First-principles data

HSE06-D3(BJ)//r²SCAN+rVV10 predicts that the etch step F2(g) → F (on a further H) + F (on a further N), with the surface's N-H parted, which frees HF (the first reaction of F2 near the Si-N back bond of (*N)SiF3; once the site has reacted with 2 HF) on non-crystalline Si₃N₄ with areal densities of 4.3 fluorine atoms/nm² and 4.3 NH groups/nm² (at a site with one Si that starts bonded to F at 1.57, F at 1.58, F at 1.58 and N at 1.67 Å, 1.16 nm² cell) (remark: its edge-sharing tetrahedra may be unusually reactive; one patch of a glass that a learned potential made; one site of one small amorphous model; the surface is metastable, as it has a lower form) has a calculated post-reaction thin-slab bandgap (products adsorbed, surface states included) of 4.41 eV. HSE06-D3(BJ)//r²SCAN+rVV10 predicts that the etch step (*Si)2(*SiCl)Si• + CH3F(g) → (*Si)2(*SiCl)SiF + CH3(g) (the dangling bond taking F from CH3F) on Cl-terminated Si(100)-(2×1) (one Cl per dimer atom) (1.18 nm² supercell) (remark: its electronic state is in doubt; its k-points omit Γ, so the gap may be too wide) has a calculated thin-slab energy gap at the reaction saddle point, taking surface states into account of 0.22 eV. r²SCAN+rVV10 gives the etch step (*O)3Si(OH) + HF(g) → (*O)2SiF(OH) + *OH (HF breaking the Si-O back bond) on amorphous SiO₂ with 1.4 × 10¹⁴ free OH groups/cm² (Si site with initial Si-O bond lengths of 1.62, 1.63, 1.65 and 1.66 Å, cleavage of the 1.66 Å bond, 1.45 nm² surface cell) (remark: one patch of a glass that a learned potential made; one site of one small amorphous model; the surface is metastable, as it has a lower form) a calculated initial thin-slab band gap including surface states of 5.79 eV, a calculated thin-slab energy gap at the reaction saddle point, taking surface states into account of 5.82 eV and a calculated post-reaction thin-slab bandgap (products adsorbed, surface states included) of 6.00 eV. HSE06-D3(BJ)//r²SCAN+rVV10 predicts that the etch step (*Ge)GeF3 + HF(g) + H2O(g) → *GeH + GeF4(g) + H2O(g) (HF breaking the last Ge-Ge back bond, with H2O as the proton's relay; once the site has reacted with 2 HF) on Ge(100)-(2×1), with one H on each dimer atom (1.28 nm² cell) (remark: its k-points omit Γ, so the gap may be too wide; may include the relief of strain in an etched pit) has a calculated post-step slab gap (thin slab, incl. surface states, free of gaseous products) of 1.88 eV, a highest occupied orbital energy ε_HOMO of the slab relative to E_vac (post-step, any volatile product removed) of -5.14 eV and a vacuum-referenced energy of the slab's lowest unoccupied state after reaction and desorption of any volatile product of -3.26 eV. HSE06-D3(BJ)//r²SCAN+rVV10 predicts that the etch step (*Cl)2(*N)GaCl → the surface without it + GaCl3(g) (GaCl3 leaving; once the site has reacted with 3 Cl2) on adsorbate-free GaN(101̄0) (0.99 nm² supercell) (remark: it's only for a move to another site; the saddle may be that of another motion) has a calculated thin-slab energy gap at the reaction saddle point, taking surface states into account of 2.49 eV.